* BaMg4Sn3 in P4/mmm: r2SCAN meta-GGA mean Bader basin volume (Ba) 29.8 Å³, mean Bader basin volume (Mg) 8.4 Å³, mean Bader basin volume (Sn) 53.6 Å³
* LiCrV(P2O7)2 in P1: r2SCAN+U mean Bader basin volume (Li) 3.5 Å³, mean Bader basin volume (Cr) 7.7 Å³, mean Bader basin volume (V) 6.8 Å³, mean Bader basin volume (P) 2.8 Å³, mean Bader basin volume (O) 15.5 Å³
* rock-salt TmAs in Fm-3m: r2SCAN meta-GGA mean Bader basin volume (Tm) 15.4 Å³, mean Bader basin volume (As) 31.3 Å³
* Ho2CuGe6 in Amm2: r2SCAN meta-GGA mean Bader basin volume (Ho) 16.4 Å³, mean Bader basin volume (Cu) 13.9 Å³, mean Bader basin volume (Ge) 20.9 Å³
* Ba3AlO5 in I4/mcm: r2SCAN meta-GGA mean Bader basin volume (Ba) 22.9 Å³, mean Bader basin volume (Al) 3.5 Å³, mean Bader basin volume (O) 16.0 Å³
* Zr10Si7 in P-31m: r2SCAN meta-GGA mean Bader basin volume (Zr) 15.6 Å³, mean Bader basin volume (Si) 23.7 Å³
* Pt6Cu5Sn in Cmmm: r2SCAN meta-GGA mean Bader basin volume (Pt) 17.4 Å³, mean Bader basin volume (Cu) 10.3 Å³, mean Bader basin volume (Sn) 13.3 Å³
* Rb2PbHg2Te4 in C2/m: r2SCAN+rVV10 mean Bader basin volume (Rb) 30.1 Å³, mean Bader basin volume (Pb) 26.6 Å³, mean Bader basin volume (Hg) 27.3 Å³, mean Bader basin volume (Te) 45.8 Å³
* rock-salt TiN in Fm-3m: r2SCAN meta-GGA mean Bader basin volume (Ti) 7.7 Å³, mean Bader basin volume (N) 11.3 Å³
* LiPuF4 in I41/a: r2SCAN+U mean Bader basin volume (Li) 3.1 Å³, mean Bader basin volume (Pu) 17.3 Å³, mean Bader basin volume (F) 14.7 Å³
* Zr32C31 in Pm-3m: r2SCAN meta-GGA mean Bader basin volume (Zr) 11.9 Å³, mean Bader basin volume (C) 14.7 Å³
* La2Ru4IrB4 in Fmmm: r2SCAN meta-GGA mean Bader basin volume (La) 19.5 Å³, mean Bader basin volume (Ru) 16.0 Å³, mean Bader basin volume (Ir) 19.7 Å³, mean Bader basin volume (B) 8.9 Å³